Formula & Space group & Case & Method & Remark & Result \\
\hline
Zr-Ag compound Zr$_{4}$Ag & I4/mmm, #139 & (001)-oriented surface, 10.6 Å slab & MS-PBEl & - & density of states within about 0.2 eV of the Fermi energy 1.010 states/eV per atom \\
zirconium tin nitride (Zr$_{5}$Sn$_{3}$N) & P6$_{3}$/mcm, #193 & neutral Zr vacancy (8-fold site), 36 atoms per supercell & HSE06 & - & density of states within about 0.4 eV of the Fermi energy 0.453 states/eV per atom \\
Mo-Ni compound Mo$_{4}$Ni$_{3}$ & Cmmm, #65 & Fe on the Mo site (15-fold site), site fraction 1/16 & v2-sregTM & doubtful: the cells may be in different spin or electronic states, so their differences needn't come from the stated change & density of states within about 0.4 eV of the Fermi energy 1.075 states/eV per atom \\
V-Co-Pd compound V$_{2}$CoPd & P4/mmm, #123 & - & SevenNet-l3i5 (machine-learned potential) & - & G$_{Hill}$ 49.31 GPa; Hill-averaged Young's modulus 136.4 GPa; elastic constant C$_{11}$ 260.4 GPa; elastic constant C$_{12}$ 123.6 GPa; elastic constant C$_{13}$ 172.1 GPa; elastic constant C$_{33}$ 329.9 GPa \\
Ta-Cr compound Ta$_{12}$Cr & R-3m, #166 & (10-11)-oriented surface, 9.2 Å slab & r2SCAN & - & surface energy 2.59 J/m^2 \\
Sc-Ru-Zn compound Sc$_{2}$RuZn$_{4}$ & P4/nmm, #129 & Ga on the Zn site, site fraction 1/16 & AM05 & - & density of states within about 0.4 eV of the Fermi energy 0.333 states/eV per atom \\
4H hexagonal silver & - & - & SCAN+rVV10 & - & density of states within about 0.2 eV of the Fermi energy 0.268 states/eV per atom; ⟨v$_{F}$⟩ 14.10 10⁵ m/s \\
NiAu2 & - & (001) film, about 13 Å thick, with Cu for the outermost Au & HSE06 & - & net magnetic moment μ 0.34 Bohr magnetons per atom \\
KHI2 & I4/mcm & - & PBEsol & - & bulk elastic modulus 11 GPa \\
ordered LaZnSi$_{0.5}$Ge$_{0.5}$ & C222$_{1}$, #20 & - & WC & doubtful: it includes the strain energy of another functional's geometry & enthalpy of formation -0.64 eV atom⁻¹ \\
TiCu8 & I4/mmm & (110) surface, 10.9 Å film & r2SCAN & - & density of states within about 0.2 eV of the Fermi energy 0.699 states/eV per atom \\
Zr$_{3}$TeSe$_{2}$ & R32, #155 & - & PBEsol & - & transverse sound velocity v$_{t}$ of the polycrystalline aggregate 3.101 km s⁻¹; Debye temperature derived from elastic moduli 372.7 K \\